{"formula": "CeSc2WO8", "sg": "Cmmm", "xc": "r2SCAN", "ΔE_hull [meV/atom]": 67, "E_coh [eV per atom]": 6.83, "crystal density [g cm⁻³]": 5.94, "heat of formation with spin-orbit effects included [eV per atom]": -3.266}
{"formula": "Sr8CoFe7O24", "sg": "Pm-3m", "xc": "r2SCAN+U", "ΔE_f [eV per atom]": -2.19}
{"formula": "ordered Sr0.5Ca0.5Sn2", "sg": "F-43m", "xc": "r2SCAN", "remark": "metallic, and in good metals electrons carry most of the heat", "Pugh's ductility index (B/G)": 1.77, "longitudinal acoustic velocity [km s⁻¹]": 3.64, "transverse acoustic velocity [km s⁻¹]": 2.06, "average elastic wave velocity v_m [km s⁻¹]": 2.30, "Debye temperature [K]": 221, "theoretical minimum κ_L [W/m-K]": 0.45}
{"formula": "SrMgSn6", "sg": "Amm2", "xc": "r2SCAN", "width of the photon-energy range with hyperbolic dispersion [eV]": 0.00, "mean imaginary dielectric constant ε₂ due to interband transitions at wavelengths of 800 to 2500 nm": 62}